## hydroxylated h-La2O3(0001) with 10.0 OH nm⁻², MoO2Cl2 adsorbed on a full inhibitor layer of butanethiol (bound by BuSH + OH* → C4H9S* + H2O; 5.8 per nm²), 1.20 nm² supercell
r2SCAN+rVV10 results
remark: the slab has a lower form; the surface has many forms, and lower ones may exist
d(Mo_mol···C_inh), shortest: 3.64 Å
precursor Mo height relative to the top of the undisturbed layer (highest heavy atom): 2.6 Å
net QTAIM (Bader) charge of the adsorbed species: -0.01 e